Simulation summary

Task: estimate the HSE06 on r2SCAN geometries result for amorphous InGaZnO4 of low density (4.75 g/cm³) (defect-free) (remark: such values missed their lab check; a learned potential made the glass).
Answer: mean size of the quadrupole coupling C_Q of ⁶⁷Zn (highest of 8 quenched samples) 33.1 MHz, scatter (1σ) of the mean size of the quadrupole coupling C_Q of ⁶⁷Zn (over 8 quenched samples) 2.6 MHz, mean size of the quadrupole coupling C_Q of ⁷¹Ga (mean over 8 quenched samples) 18.2 MHz, mean size of the quadrupole coupling C_Q of ⁷¹Ga (lowest of 8 quenched samples) 16.9 MHz, mean size of the quadrupole coupling C_Q of ⁷¹Ga (highest of 8 quenched samples) 19.5 MHz and scatter (1σ) of the mean size of the quadrupole coupling C_Q of ⁷¹Ga (over 8 quenched samples) 0.9 MHz